| formula | space group | system | functional | remark | electron effective mass [m_e] |
|---|---|---|---|---|---|
| AlGeTaO6 | P4_2nm, #102 | - | TM | - | 0.73 |
| Al3B4N7 | R3m, #160 | +1% [11-20] uniaxial strain, lateral dimensions fixed | PBEsol | doubtful | 0.42 |
| AlAgS2 | R3m, #160 | - | HSEsol | - | 0.20 |
| CuSbSeTe | R-3m, #166 | - | LDA | doubtful: the gap is so narrow that the bands may be inverted | 0.10 |
| S2As2O9 | P2_1/c, #14 | under 2 GPa | HSE06+D3(BJ) | doubtful: the result may have an error that comes from the set-up or the analysis | 1.66 |
| NiKO6I | P312, #149 | uniaxially strained by +2.4% along [0001] | PBEsol | doubtful: two programs disagree under PBEsol | 3.79 |
| BaCaRuGaO6 | F-43m | - | r²SCAN | not the ground state | 1.16 |
| C16H8F2N2S2 | P2_1/c, #14 | - | HSE06+D3(BJ) | - | 2.21 |